First-principles data

Crystal	Case	Method	Remark	E_vac − E_VBM [eV]
ScTeCl	freestanding sheet, uniaxial strain ε_yy = +1.2%, y in-plane and ⊥ shortest lattice vector	PBE	-	6.89
Sb₂SeTe₂	freestanding sheet, under an in-plane biaxial strain of +3.6%	HSE06@PBE	doubtful	5.35
SnPt₂S₂Te₃Se	freestanding sheet	r2SCAN+rVV10	doubtful	5.58
indium(II) sulfide	freestanding sheet	HSE06	-	6.20
Mg₂SiSe₆S	freestanding sheet	PW91	doubtful	6.06
Mo2S3Se	sheet, -0.75% uniaxial strain along a shortest lattice vector	PBEsol	doubtful	5.57
InGe₂SbS₅	freestanding sheet	HSE06@PBE	doubtful	5.60
chromium silicon tritelluride	freestanding sheet, under an in-plane biaxial strain of +3%	HSE06	-	5.74
CoNbS₄	freestanding sheet	r2SCAN	-	5.52
CdI2	sheet	HSE06@PBE	-	7.00
GeSb₂Se₄	freestanding sheet	revPBE	doubtful	5.68
WS2	sheet, +1.5% uniaxial strain along a shortest lattice vector	PBE	-	5.69
HfZrSe₄	freestanding sheet, uniaxial strain of +1% parallel to the shortest primitive vector	LDA	-	5.61
molybdenum(IV) sulfide	freestanding sheet, in-plane uniaxial ε = +1.5%, ⊥ shortest lattice translation, other dimensions kept constant	HSE06	-	6.38
SnO	sheet, +4% biaxial strain in its plane	PBEsol	-	5.26
YInSe₂Cl₂	freestanding sheet, using the YInTe₂Cl₂ cell parameters	PBEsol	doubtful	6.60
Sn₂Ge₂Se₅S₃	freestanding sheet	PBE	doubtful	5.85
SnBi₂Se₄	freestanding sheet	r2SCAN	doubtful	5.81
In3GaSe3S	sheet, -2.4% biaxial strain in its plane	PBE	doubtful	5.99
Sc2SeTe2	sheet, +1% uniaxial strain in its plane, at right angles to a shortest lattice vector	optB88-vdW	doubtful	5.18
gallium monosulfide	freestanding sheet, uniaxial strain ε_yy = -0.5%, y in-plane and ⊥ shortest lattice vector	r2SCAN	-	6.54
InSbSeTe₂	freestanding sheet, under an in-plane biaxial strain of +1%	LAK	doubtful	5.64
In₃Al₂GaSe₆	freestanding sheet, under an in-plane biaxial strain of +2.25%	PBEsol	doubtful	6.09
lead monoxide	freestanding sheet	HSE06	-	5.26